Computed values

Q: What does HSE06 on r²SCAN geometries give for an O atom (bonded to 1 Ga and 3 Zn; 3.46 Å from the defect) at interstitial H (charge -1; as a hydroxyl; nearest metals Ga at 2.5 Å, In at 2.8 Å, Zn at 3.1 Å, Ga at 3.2 Å and Zn at 5.4 Å) in amorphous InGaZnO4 of low density (5.24 g/cm³) (remark: such values missed their lab check; a learned potential made the glass; it may ionize in a larger cell; metals trap two of the electrons, and in HSE06 such forms are almost never as stable as charge +1; includes a lasting rearrangement of the glass)?
A: The ¹⁷O QCC (C_Q) is 3.82 MHz.

Task: estimate the r²SCAN result for an O atom (bonded to 3 In and 1 Ga at 1.99 to 2.58 Å) in amorphous In-Ga-Zn oxide (In:Ga:Zn = 10:1:1) (defect-free, quenched sample 3) (remark: such values missed their lab check; a learned potential made the glass).
Answer: ¹⁷O QCC (C_Q) 2.51 MHz and asymmetry parameter η of the electric field gradient tensor 0.51

Task: estimate the r²SCAN result for an O atom (bonded to 1 In, 1 Ga and 1 Zn; 3.37 Å from the defect) at interstitial H (charge -1; as a hydroxyl; nearest metals Zn at 2.7 Å, Ga at 2.7 Å, Zn at 2.7 Å, In at 2.8 Å and In at 3.0 Å) in amorphous In-Ga-Zn oxide (In:Ga:Zn = 4:2:3) (remark: such values missed their lab check; a learned potential made the glass; metals trap two of the electrons, and in HSE06 such forms are almost never as stable as charge +1; includes a lasting rearrangement of the glass).
Answer: ¹⁷O QCC (C_Q) 5.34 MHz and asymmetry parameter η of the electric field gradient tensor 0.56

Task: estimate the r²SCAN result for an O atom (bonded to 3 In; 3.34 Å from the defect) at an O vacancy holding two H (charge +2; as one H on metal and a hydroxyl; the missing O was bonded to 2 In, 1 Ga and 1 Zn; nearest metals In at 2.0 Å, In at 2.2 Å, Ga at 2.2 Å, Zn at 2.9 Å and Ga at 3.4 Å) in amorphous oxide with a metal composition of In:Ga:Zn = 3:1:2 (remark: such values missed their lab check; a learned potential made the glass).
Answer: ¹⁷O QCC (C_Q) 5.53 MHz and asymmetry parameter η of the electric field gradient tensor 0.37

Q: What does r²SCAN give for an O atom (bonded to 3 In and 1 Zn; 3.88 Å from the defect) at interstitial H (charge +1; as a hydroxyl; nearest metals Ga at 2.4 Å, Zn at 2.6 Å, In at 2.6 Å, Ga at 3.1 Å and Ga at 3.5 Å) in amorphous oxide with a metal composition of In:Ga:Zn = 1:1:4 (remark: such values missed their lab check; a learned potential made the glass)?
A: The ¹⁷O QCC (C_Q) is 2.65 MHz and the asymmetry parameter η of the electric field gradient tensor is 0.79.

Task: estimate the r²SCAN result for an O atom (bonded to 2 Ga and 1 Zn at 1.86 to 1.96 Å) in amorphous gallium-zinc oxide (1:1 Ga:Zn) (defect-free quenched configuration #2) (remark: such values missed their lab check; a learned potential made the glass).
Answer: ¹⁷O QCC (C_Q) 4.87 MHz and asymmetry parameter η of the electric field gradient tensor 0.71

Task: estimate the HSE06 on r²SCAN geometries result for an O atom (bonded to 2 In and 1 Ga; to 3 In without the defect; 3.22 Å from the defect) at an O vacancy holding one H (charge -1; as H on metal; the missing O was bonded to 3 In and 1 Ga; nearest metals In at 2.0 Å, Ga at 2.1 Å, In at 2.5 Å, In at 3.3 Å and In at 3.6 Å) in amorphous indium-gallium oxide (3:1 In:Ga) (remark: such values missed their lab check; a learned potential made the glass; it may ionize in a larger cell; metals trap two of the electrons, and in HSE06 such forms are almost never as stable as charge +1; includes a lasting rearrangement of the glass).
Answer: ¹⁷O QCC (C_Q) 4.69 MHz